Task: estimate the PBEsol result for ordered F-for-N substitution (1 per 8 N sites) in TiN [Fm-3m, no. 225] (neutral Ti8N7F cell of symmetry Fm-3m).
Answer: average lattice constant a (per host unit cell) 4.242 angstrom